[HSE06 ΔSCF on r2SCAN+rVV10 geometries] Si(100)-(2×1) with two H atoms per dimer, one at each end, C atom (in C13H17HfO; bonded to 3 H and O) of the adsorbed product of the step Si-H* + Hf(MeCp)2Me(OMe) → Si-Hf(MeCp)2(OMe)* + CH4, coverage 0.85 per nm² (remark: its lab check passed, but had no case like this; the product may have lower forms): core-level C 1s binding energy (from the vacuum level of the adsorbate-free surface, calibrated to one measured line) = 291.36 eV
[r2SCAN+rVV10] free-standing (011) slab of nonpolar orthorhombic (Pbcn) HfO2 with 12 cation layers, indexed on a 4.9 × 5.7 × 5.2 Å cell, bare (remark: not checked against measurements): surface energy (mean of both faces) = 2.06 J/m², energy relative to the bulk monoclinic (P21/c) phase = 526.9 meV per cation, energy of the crystal that it was cut from relative to the bulk monoclinic (P21/c) phase = 120.4 meV per cation, magnitude of the difference between its faces' vacuum levels = 0.00 eV
[r2SCAN] a Ge dangling bond (backed by three Ge) near the interface of GeO2 on Ge(001), 0.9 Å into the Ge from interface 1, total charge +1, reaction: Ge-H + H in a bond of the channel → bare Ge + H2 (remark: one path at one site in one model; an end point may not be fully relaxed; the path dips below its end; a lower spin state wasn't relaxed; not checked against measurements): energy of the final state relative to the neutral dangling bond alone, H2 in the gas and a hole at the valence edge of Ge = 0.56 eV
[ωB97M-V//ωB97X-D3(BJ)] gaseous PdOBr⁻, triplet, anion of: bromooxopalladium (remark: the singlet is spin-contaminated, so the true gap is probably about twice this): electronic energy of the singlet relative to the triplet = 0.29 eV
[r2SCAN on r2SCAN+rVV10 geometries] 2H-WSe2 (P63/mmc) with Nb on 4.17% of the W sites (6.7×10²⁰ cm⁻³), bulk layered crystal, periodic array of neutral dopants, at the undoped r2SCAN+rVV10 lattice, no spin-orbit coupling (remark: not checked against measurements): band velocity relative to the undoped band's (corrected for the array's band folding, at the Fermi surface) = 0.96, spectral weight kept by the unfolded band (at the Fermi surface) = 86 %, share of the band on Nb (at the Fermi surface) = 6.7 %, share of the band on the replaced atom before doping (at the Fermi surface) = 3.1 %
[r2SCAN+rVV10] wurtzite-structure GaN containing 8.33 at.% strontium and 8.33 at.% silicon relative to total cations, stress-free, one quasi-random Ga40Sr4Si4N48 cell: volume per cation site = 23.48 Å³, c/a ratio = 1.631, mean internal parameter u = 0.3768
[PBEsol] yttrium-doped wurtzite AlN (16.7% of cation sites), (0001) film at +2% biaxial strain, one quasi-random Al40Y8N48 cell, single domain (remark: the same calculation in r2SCAN+rVV10 missed its lab check): piezoelectric constant d33,f of a clamped film (along its normal) = 10.03 pm/V
[r2SCAN+rVV10//rev-vdW-DF2] the reaction Ti(CH2)(CH3)* → Ti(CH3)* + CH2* on Al-terminated Al3Ti(110) (remark: the same calculation in rev-vdW-DF2 missed its lab check; may include the slab's own magnetism; the saddle has no imaginary mode on a rigid slab): activation barrier from the adsorbed reactant = 1.18 eV
[self-consistent HSE06 on r2SCAN+rVV10 geometries] a shorted capacitor of wurtzite Al0.67Sc0.33N (0001) between B-ended TiB2(0001) electrodes, 8 cation planes thick, ordered alloy with zigzag chains of the rarer cation, AlB2-type TiB2 strained to fit the film, abrupt single-domain model (remark: the same calculation in HSE06 missed its lab check; the electrode is strained by up to 6.8%; an electrode reconstructed; a hybrid is unreliable in the metal): electron barrier (interface that the polarization points away from) = 1.65 eV, electron barrier (interface that the polarization points toward) = 3.28 eV, hole barrier (interface that the polarization points away from) = 2.77 eV, hole barrier (interface that the polarization points toward) = 1.14 eV
[r2SCAN] melt-quenched amorphous InGaZnO4 (quench rate 3 K/ps), Zn atom (bonded to 4 O; 3.88 Å from the defect) at an O vacancy holding two H (charge 0; as two H on metals; the missing O was bonded to 3 Ga; nearest metals Ga at 1.6 Å, Ga at 2.1 Å, Ga at 2.8 Å, Ga at 2.9 Å and Zn at 3.3 Å) (remark: not checked against measurements; a learned potential made the glass; includes a lasting rearrangement of the glass; with the core hole its sign may differ): initial-state Zn 1s binding-energy shift (relative to its element's mean in the defect-free film) = 0.08 eV, initial-state Zn 1s binding-energy shift (relative to the same atom without the defect) = -0.14 eV
[harmonic transition-state theory on rev-vdW-DF2] Ti(NH2)F4*-to-Ti(HF)(NH)F3* step over the N/Ti-terminated TiN(100) facet (remark: this method missed its lab check on barriers; no saddle, and the path may rise further): log10 of the forward rate constant in s⁻¹ (200 °C) = -3.4, log10 of the forward rate constant in s⁻¹ (300 °C) = -0.6, log10 of the forward rate constant in s⁻¹ (400 °C) = 1.4, log10 of the backward rate constant in s⁻¹ (300 °C) = 12.8
[r2SCAN + a wind-force scattering model] gold (Au) (Fm-3m), migration of a substitutional Ge impurity atom into a neighboring V_Au, 2.92 Å jump with fractional vector 0, 0.5, 0.5 (remark: this method missed its lab check): electron-wind coefficient K, the wind's effective charge times the resistivity (negative if pushed along the electron flow) (current along the jump) = -393 μΩ cm
[HSE06] vacant O site in amorphous Ga–Zn oxide (Ga:Zn = 5:1), 174-atom sample no. 3, Fermi level at the conduction band minimum, against ½O2 (remark: a learned potential made the glass; not checked against measurements; corrected for the glass's own relaxation): lowest formation energy plus long-range migration barrier (charge +2) = 4.70 eV
[ωB97M-V//ωB97X-D3(BJ)] the gas-phase ion-pair formation e⁻ + NbOBr3 → NbOBr2⁺ + Br⁻ + e⁻ (remark: not checked against measurements): thermochemical threshold energy at 0 K = 8.98 eV
[ωB97M-V//r2SCAN+rVV10] defective α-AlF3(01-12) surface with one AlF3 added as an ad-unit, reaction Al(TMEDA)* + 3 F* → AlF3(TMEDA)(g) (TMEDA = tetramethylethylenediamine) at the added Al atom (originally bonded to 5 F), 1.92 nm² cell (remark: not checked against measurements): desorption energy of the etch product = 3.90 eV
[r2SCAN + Kubo-Greenwood on PBEsol geometries] elemental ruthenium (Ru) (P6_3/mmc), randomly distributed substitutional Si on Ru sites, 6.2 per 100 lattice sites, atoms at rest, averaged over directions (remark: not checked against measurements): residual resistivity = 48.1 μΩ cm, residual resistivity per defect concentration = 7.7 μΩ cm per % of sites